DFT results

We ran PBEsol+DMFT on full-Heusler AlCo₂Mn and found that its largest local d moment surviving at long times in the paramagnet is 3.231 μB and its largest instantaneous d-shell magnetic moment is 3.456 μB.
When a Fe_Ni center (site 3 of 3) in Ni₅Mo [Cmmm] (1 of 30 replaced) is calculated with r2SCAN+rVV10, the DOS near EF (about ±0.4 eV) is 0.983 states/eV per atom, the spin polarization near the Fermi level is -10.66 %, the total spin moment ms of the cell is 4.573 μB and the largest atomic spin magnetic moment is 2.993 μB.
When a neutral Si-on-Al antisite in SrAlSiN3 [P21] (48-atom cell) is calculated with r²SCAN (remark: doubtful), the total spin moment ms of the cell is 0.000 μB and the largest atomic spin magnetic moment is 0.000 μB.
When Pb substituting for Mg in MgZnGaAl2 [I4mm] (1 in 5) is calculated with PET-MAD-S 1.6 (machine-learned potential), the substitution energy E_sub is 0.55 eV.
We ran DFT-LDA on a (10-10) film of Ga₃Zn₆Sr₂ (ca. 13 Å thick, in the ordered crystal's own setting, outermost Ga sites occupied by Al) and found that its DOS near EF (about ±0.2 eV) is 0.425 states/eV per atom.
When a Pdᵢ⁰ center in Pd₂Te₃ [R3̄m] (Pd-rich case, periodic cell with 35 atoms) is calculated with GGA-PBEsol, the ΔEf is -0.16 eV.
When a (101̄0)-oriented surface of Au₆Ba₂Ge₃ [P6̄2m] (6.8-Å-thick slab) is calculated with HSE, the DOS near EF (about ±0.2 eV) is 0.634 states/eV per atom.
When N substituting for O (next to 2 Ca and 2 Sn) in Ca3Sn2O7 [Cmc21] (1 in 14) is calculated with DFT-LDA, the total spin moment ms of the cell is 0.998 μB and the largest atomic spin magnetic moment is 0.525 μB.
We ran r²SCAN on the (010) surface of V5Co [Cmmm] (6.1 Å film) and found that its DOS near EF (about ±0.2 eV) is 1.440 states/eV per atom.
When a Vac_Ba⁰ center in BaSbAs₂ [C2/m] (32 atoms per supercell, pure elements as reference) is calculated with r²SCAN, the ΔEf is 4.09 eV.
We ran r2SCAN+SOC on a Vac_N⁰ center (next to 6 Ti) in Hf₂Ti₅C₂N₅ [P1̄] (periodic cell with 28 atoms) and found that its DOS near EF (about ±0.4 eV) is 0.343 states/eV per atom.
We ran r2SCAN+rVV10 on a (100)-oriented surface of ZnNa₂PH [P2₁/m] (17.9-Å-thick slab) and found that its electron affinity χ is 0.92 eV.